First-principles data

[RPBE on r²SCAN geometries] HfC in Fm-3m, vacancy-mediated Ni diffusion, Hf-site substitutional–vacancy pair, vacancy also on the Hf site (remark: not checked against measurements; a lower path may be missing; activation energies built on it missed their lab check): barrier to long-range 3D migration = 4.61 eV, maximum saddle-point energy of the dopant-moving jumps, with the lowest dopant–vacancy pair as zero = 3.20 eV
[DD-RSH-CAM] ScAl₇N₈ in Cm, point defect Moᵢ, alloy with an ordered atomic arrangement (remark: a lower state may be missing; less sure for a partly filled d or f shell; a charge may not be stable; this method missed its lab check): (0/3-) CTL above the VBM = 5.80 eV, (0/3-) CTL below the CBM = 0.20 eV
[PW6B95-D3(BJ)//ωB97X-D3(BJ)] the gas-phase reaction Hf(CH3)2Cp2 + Si(OH)3(Si(OH)3) → Hf(Si(OH)3)(CH3)2Cp + Si(OH)3(cyclo[CHCHCHCHCH]), second reactant: a molecular model of an oxygen vacancy, which is an Si-Si bond; surface modeled: silica (remark: not checked against measurements; the new group bends back onto the metal, which a surface may not allow): heat of reaction ΔH at 298 K = 165.6 kJ mol⁻¹
[RPBE] Zn-decorated bcc Mo Σ11(113)[1-10] symmetric tilt GB, 1.01 solutes per nm² of boundary (remark: the same calculation in r2SCAN missed its lab check): segregation energy at the most stable site, relative to the most stable site in bulk Mo (negative = bound) = -0.54 eV
[r2SCAN meta-GGA] WSe₂, primary W recoil, 2H polytype, 6-fold Se-coordinated, 150-atom supercell at 0 K, r2SCAN+rVV10 lattice constants, recoil along [1 -0.71 -0.29 -0.73], 24° from the nearest bond direction, impact parameter 1.0 Å to the Se atom 2.3 Å ahead, single trajectory at a 27.1 eV recoil (remark: not checked against measurements): stored energy of the relaxed damage = 8.57 eV
[r2SCAN meta-GGA] amorphous multicomponent oxide with In, Ga and Zn cations in a mole ratio of 1:1:4, Zn atom (neighbours O at 1.94 and 1.95 Å; H at 1.75 Å; nearest metal Zn at 2.67 Å; 1.56 Å from the defect) at an O vacancy holding one H (charge -1; as H on metal; the missing O was bonded to 1 In and 2 Zn; nearest metals Zn at 1.6 Å, Zn at 1.8 Å, In at 1.8 Å, In at 2.8 Å and Zn at 2.8 Å) (remark: not checked against measurements; a learned potential made the glass; metals trap two of the electrons, and in HSE06 such forms are almost never as stable as charge +1; without the cell's charged background, about 0.2 eV higher per unit of positive charge; with the core hole its sign may differ): initial-state Zn 1s binding energy relative to the average for zinc in the defect-free film = 1.20 eV, initial-state ΔBE(Zn 1s) vs. the same atom without the defect = 1.31 eV
[r²SCAN+rVV10//rev-vdW-DF2] decomposition of surface-bound N₂H₄ to surface-bound NH₂NH and H on Ir(111) with 2.9 coadsorbed CH₂CHCH₂ per nm², A = 1.03 nm² (remark: not checked against measurements; the layer rearranges into a higher form than its reference, and a lower one may exist): ΔE of reaction with adsorbates at infinite separation = -0.52 eV
[r2SCAN meta-GGA] amorphous multicomponent oxide with In, Ga and Zn cations in a mole ratio of 1:4:1, Ga atom (bonded to 4 O; 2.48 Å from the defect) at interstitial H (charge -1; as a hydroxyl; nearest metals Ga at 2.3 Å, Ga at 2.5 Å, Ga at 2.5 Å, Ga at 2.9 Å and In at 3.3 Å) (remark: such values missed their lab check; a learned potential made the glass; metals trap two of the electrons, and in HSE06 such forms are almost never as stable as charge +1; includes a lasting rearrangement of the glass): ⁷¹Ga quadrupolar coupling constant C_Q = -11.4 MHz, asymmetry ηQ of the quadrupole coupling tensor = 0.52